DFT results

TASK run on near-interfacial C_i defect in the SiO2-on-4H-SiC(11-20) structure, 0.9 Å into the 4H-SiC from interface 1, bonded to 1 C + 2 Si at charge +2, bonded to 1 C + 3 Si at charge -2 (remark: one site in one model; one charge is only metastable; the defect moves or rebonds away from this site; the same calculation in HSE06 missed its lab check) finished: thermodynamic transition level ε(+2/+1) relative to the 4H-SiC valence band maximum = -0.28 eV